| crystal | space group | case | functional | result |
|---|---|---|---|---|
| Al₇P₃As₄ | R3m, no. 160 | - | r2SCAN | density 3.156 g/cm³; mean distance to the nearest neighbour 2.407 Å; lattice constant a 3.954 Å; mean distance from the Al site to its 4 nearest neighbours 2.422 Å |
| AlGa3P2AsSb | Pmm2 | - | PET-MAD-S 1.6+D3(BJ) (machine-learned potential) | shear modulus (Hill average) 41.16 GPa; Young's modulus (Hill average) 103.0 GPa; highest zone-centre vibration of the computed cell 405.6 cm⁻¹; energy of mixing from Ga4P2AsSb and Al4P2AsSb in the Pmm2 structure -11.08 meV/atom; Poisson's ratio (Hill average) 0.252; Vickers hardness (empirical estimate) 6.214 GPa |
| Rh-Pt-Zn compound RhPt₂Zn₄ | I4/mmm, no. 139 | - | PBEsol | volume 15 Å³/atom |
| ordered RaSr₀.₅Ca₀.₅Br₄ | C2/m, no. 12 | +3% uniaxial strain along [010], other dimensions held | r2SCAN | mean distance to the nearest neighbour 3.182 Å; shortest distance from Sr to its first shell of neighbours 3.139 Å; longest distance from Sr to its first shell of neighbours 3.347 Å |
| Ba₃BPO₃ | P6₃/mmc, no. 194 | - | PBEsol | theoretical band gap 1.3 eV |
| Zr-Ga-Zn compound ZrGaZn₂ | I4/mmm, no. 139 | - | r2SCAN-L | volume 17 Å³/atom |
| Ti-Nb-Co compound TiNb₂Co | Imm2, no. 44 | - | PBEsol | density of states within about 0.2 eV of the Fermi level 1.158 states/eV per atom; mean Fermi velocity 2.426 10⁵ m/s; spin polarisation near the Fermi level 6.58 %; shear modulus (Hill average) 33.78 GPa; Young's modulus (Hill average) 95.13 GPa; largest spin moment on one atom 0.491 μB |
| Ir₂ZnGe (iridium zinc germanide) | Fm-3m, no. 225 | - | r2SCAN | electrons' mean free path at 300 K 14.80 nm |